PBEsol run on zinc silicon nitride (ZnSiN2) in R3m finished: formation energy per atom = -0.77 eV atom⁻¹
rev-vdW-DF2 run on MoWTe4 in Cc finished: formation energy per atom = -0.15 eV atom⁻¹
PET-OMAD-S (machine-learned potential) run on NbTaCN in Amm2, Pm before optimization finished: formation energy per atom = -0.93 eV atom⁻¹
PBEsol run on In3VO6 in R3 finished: formation energy per atom = -1.77 eV atom⁻¹
revPBE run on ruthenium(IV) oxide (RuO2) in P4_2/mnm (remark: doubtful: it includes the strain energy of another functional's geometry) finished: formation energy per atom = -0.86 eV atom⁻¹ [experiment: formation enthalpy = -72.8 kcal/mol (298 K)]
PBE run on NdNi5Hg in Pnma finished: formation energy per atom = -0.19 eV atom⁻¹
SevenNet-l3i5 (machine-learned potential) run on MoTi2N3 in Immm finished: formation energy per atom = -1.22 eV atom⁻¹
PBE+D3(BJ) run on Bi2SbS3 in P3m1 finished: formation energy per atom = -0.33 eV atom⁻¹
PBE run on InGaN2 in P4/nmm finished: formation energy per atom = 0.25 eV atom⁻¹
PET-OMat-S+D3(BJ) (machine-learned potential) run on In5Sb2As3 in C2 finished: formation energy per atom = -0.11 eV atom⁻¹
MACE-MPA-0 (machine-learned potential) run on AlY2InN4 in P3m1, P3m1-type order, 20% pairs of dissimilar atoms finished: formation energy per atom = -0.96 eV atom⁻¹
PET-OMat-S (machine-learned potential) run on PtNiGeSi in Pmn21 finished: formation energy per atom = -0.46 eV atom⁻¹
PBE run on Zr2NbCN2 in I4mm finished: formation energy per atom = -1.27 eV atom⁻¹
MS2 run on Cd2SeTe in R3m (remark: doubtful: it includes the strain energy of another functional's geometry) finished: formation energy per atom = -0.47 eV atom⁻¹
WC run on AlInO3 in C2/m (remark: doubtful: it includes the strain energy of another functional's geometry) finished: formation energy per atom = -2.24 eV atom⁻¹
rSCAN run on AgW3 in R-3m finished: formation energy per atom = 0.52 eV atom⁻¹